Computed values

3C-silicon carbide (F-43m, cubic), vanadium substituting for Si, 3C polytype, charge 0, spin 1/2, about D2d symmetry, nucleus: C with 4 Si at 1.88 to 1.89 Å, 4.75 Å from the atom with the most spin, mean of 4 alike by r2SCAN on HSE06 geometries (remark: in a test radical the isotropic part was over 25% off the all-electron value) => carbon-13 contact hyperfine coupling -1.14 MHz, dipolar ¹³C hyperfine coupling constant T (A∥ = a<sub>iso</sub> + 2T) -0.13 MHz